First-principles data

underdense amorphous InGaZnO4 of density 4.75 g/cm³, O atom (neighbours Ga at 1.89 Å (which has 4 O), In at 2.10 Å (5 O), In at 2.11 Å (4 O); 3.02 Å from the defect) at an O vacancy (charge +1; the missing O was bonded to 1 In and 2 Ga; nearest metals In at 1.8 Å, Ga at 1.8 Å, Ga at 2.8 Å, Ga at 3.2 Å and Zn at 3.6 Å)
functional: LAK on r²SCAN geometries
remark: a learned potential made the glass; this form is never the stable one in HSE06
N_s↑ − N_s↓ in the atom's PAW sphere: 0.009 electrons
p contribution to the atom's net spin in its projector augmented-wave (PAW) sphere: 0.056 electrons